DFT results

formula	space group	case	method	result
tetragonal Ag1 Au1 Cu2	P4/mmm, #123	-	DFT-HSE06	lowest optical phonon at the zone centre (negative if imaginary) 95.21 cm⁻¹
cubic Cu1 In1 Rh1 Zr1	F4̄3m, #216	-	DFT-PBEsol	volume 16.5 Å³/atom
C11b Cr2Al	I4/mmm	+2% uniaxial strain along [100]	DFT-r2SCAN	density of states within about 0.2 eV of the Fermi level 0.790 states/eV per atom; mean Fermi velocity 2.959 10⁵ m/s; energy relative to the unstrained cell 4.528 meV/atom; uniaxial stress, positive in tension 5.729 GPa
orthorhombic Ag2 Au3 Cu1 In4 Sn2	Pmm2, #25	-	DFT-r2SCAN	formation energy -0.11 eV/atom